Simulation summary

| crystal | space group | case | theory | remark | result |
|---|---|---|---|---|---|
| gas-phase dissociative electron attachment e⁻ + PCl2(NEtMe) → PCl(NEtMe) + Cl⁻ | - | - | PBE0-D3(BJ)//ωB97X-D3(BJ) | not checked against measurements | 0 K thermochemical threshold energy -0.04 eV |
| bare InP(110) | - | surface P atom (bonded to 3 In, and to Si of the adsorbate; 0.3 Å below the adsorbate-free surface's top heavy atom) beside the adsorbed product of the step SiMe3(NMe2) → SiMe3* + NMe2*, coverage 0.68 per nm² | HSE06 ΔSCF on r²SCAN+rVV10 geometries | its lab check passed, but had no case like this; the product may have lower forms | P 2p3/2 XPS peak position on a binding-energy scale zeroed at the adsorbate-free surface's vacuum level and calibrated with one measured line 133.59 eV; P 2p3/2 binding energy shift relative to the substrate peak 0.25 eV |
| gas-phase reaction ZnH(OEt) → ZnH(OH) + C2H4 | - | - | CCSD(T)//PBE0-D3(BJ) | not checked against measurements | ΔrH(298 K) 47.4 kJ mol⁻¹ |
| InAs (indium arsenide) | F4̄3m | C_In at the (111) CTB, rotation twin, q = +1 | PBEsol on r²SCAN geometries | not checked against measurements | dopant segregation energy at the site closest to the fault plane, taken from the side of the polar fault with the lower dopant energy, negative values meaning segregation is favored 0.032 eV; minimum segregation energy over sites near the planar fault, for the side of the polar fault on which the defect has the lower energy, negative if bound to the fault -0.042 eV |
| gaseous FeCpCl | - | name: chloro(cyclopentadienyl)iron | B2GP-PLYP-D3(BJ)//ωB97X-D3(BJ) | not checked against measurements | vertical ionization energy 8.44 eV; vertical electron affinity (VEA) 1.27 eV; electron affinity E(optimized neutral) − E(optimized anion) 1.29 eV; VDE (anion) 1.30 eV |
| silicon-I | - | N interstitial defect (Nᵢ), charge 0, Cs symmetry, local vibrational mode: the highest of 4 | PBEsol at r²SCAN's lattice | - | vibrational wavenumber in the harmonic approximation using a cell with 64 sites and a single k point 881 cm^-1 |
| 2H⁺/2e⁻ reduction of [SnCl₂(OH)₃(H₂O)]⁻ to [SnCl₂(OH)]⁻ and 3 H₂O in water | - | - | r²SCAN-D4/SMD//B3LYP-D4 with 12 explicit outer waters | the method's mean absolute error on like measurements is 0.30 V | standard redox potential (vs. SHE) 0.10 V |
| gaseous C3H11Si3 (SMILES [CH]1[SiH2]C[SiH2]C[SiH2]1) | - | - | ωB97M-V//ωB97X-D3(BJ) | not checked against measurements | AIE (cation rearranges) 5.78 eV |
| RuAl (ruthenium aluminide) | Pm3̄m | compression ∥ [110], all other σij = 0 | r²SCAN | run without spin, though a magnetic state lies lower at the highest stress; past the first instability in r2SCAN | relative volume change at 12% compressive strain -3.2 %; relative volume change at 14% compressive strain -2.8 %; relative volume change at 15% compressive strain -2.5 %; relative volume change at 16% compressive strain -1.9 % |
| Ta(CH₃)₃Cl₂(ad) + Al(N(CH₃)₂)2(ad) → Ta(CH₃)₃Cl(ad) + Al(N(CH₃)₂)2Cl(ad) on Al₃Ta(110) (Al-terminated) | - | - | harmonic transition-state theory on r²SCAN+rVV10//rev-vdW-DF2 | the same calculation in rev-vdW-DF2 missed its lab check on barriers; an adsorbed state has a lower form, perhaps behind a barrier; the program warned about an electronic state; a lower minimum lies just before the saddle | lg(kf/s⁻¹) at 200 °C, site-normalised, unit coverages 13.0; lg(kf/s⁻¹) at 300 °C, site-normalised, unit coverages 13.1; lg(kf/s⁻¹) at 400 °C, site-normalised, unit coverages 13.1 |
| reaction Co(cyclo[C(CHCH3)CHCHCHCH])(EtCp)* → Co(EtCp)* + cyclo[C(CHCH3)CHCHCHCH]* on Co(0001) | - | - | harmonic transition-state theory on RPBE//rev-vdW-DF2 | - | base-10 logarithm of the forward reaction rate constant in s⁻¹ at 200 °C 4.7; base-10 logarithm of the forward reaction rate constant in s⁻¹ at 300 °C 6.2; base-10 logarithm of the forward reaction rate constant in s⁻¹ at 400 °C 7.3; log10 of the reverse reaction rate per site in s⁻¹ at unit coverages and 300 °C -9.4 |
| aqueous reaction H3PO4 + [Si(OH)3(OB(OH)3)]⁻ → Si(OH)3(OP(O)(OH)2) + [B(OH)4]⁻ | - | 1 M undissociated species in pure water, implicit solvent only | ωB97M-V/SMD//B3LYP-D4 | checked against only a few measurements | Gibbs free energy change for the reaction at 25 °C 18.6 kJ mol⁻¹; Eel(products) − Eel(reactants) 20.8 kJ mol⁻¹ |
| H-precovered Si(001)-(2×1), reaction site excepted, with one Sn atom as the nearest non-bonded top-layer neighbour of like type | - | reaction Si2H6(g) → SiH3* + SiH3* (dissociative adsorption) at the two atoms of one dimer (bare Si and bare Si), surface supercell of 2.36 nm² | r²SCAN+rVV10 | - | Si-Si distance at the transition state (a bond that the reaction forms, shorter of two) 2.56 Å; Si-Si distance at the transition state (a bond that the reaction forms, longer of two) 2.91 Å; transition-state interatomic distance of the Si–Si bond broken in the reaction 2.43 Å; lower bound on the imaginary frequency of the transition state 214 cm^-1 |
| α-cristobalite SiO₂(101) surface with 4.9 single silanols/nm² | - | etch step (*O)2SiF2 + CH2F2(g) → (*O)SiF3 + *OCH2F (CH2F2 breaking the Si-O back bond; once the site has reacted with 1 HF), in-plane cell area of 1.63 nm² | RPBE//r²SCAN+rVV10 | r2SCAN+rVV10 missed its lab check on barriers | barrier height ΔE‡ above the adsorbed pre-reaction complex 2.57 eV; ETS (relative to separated reactants) 2.64 eV; back-reaction barrier 2.00 eV; overall reaction barrier, taken as the greatest climb from any state to one after it 2.64 eV |
| amorphous SiOₓ with x = 1.5 (modelled as Si44O66) | - | reaction Si-Si + NH3 → Si-NH2 + H-Si of one molecule with one Si-Si bond, at one 2.36 Å bond picked for a low product, with the attacked Si bonded to 2 O and 2 Si, and the leaving Si to 2 O and 2 Si at angles of 97°, 115° and 117° to the bond, before the molecule comes | r²SCAN+rVV10 | the glass is a bond-switching model | Bader charge on the attacked Si atom 1.66 e; Bader charge of the leaving silicon 1.43 e |
| amorphous InGaZnO4 | - | O atom (bonded to 1 In and 3 Ga; 3.83 Å from the defect) at interstitial H (charge -1; as H on metal; nearest metals Zn at 1.6 Å, Ga at 1.7 Å, Zn at 3.0 Å, Zn at 3.2 Å and Ga at 3.3 Å) | r²SCAN | not checked against measurements; a learned potential made the glass; usually not the lowest form at this charge; without the cell's charged background, about 0.2 eV higher per unit of positive charge; with the core hole its sign may differ | initial-state ΔBE(O 1s) vs. the O mean in the defect-free film -0.19 eV; O 1s BE shift (initial state only, same atom, defective minus pristine) 0.07 eV |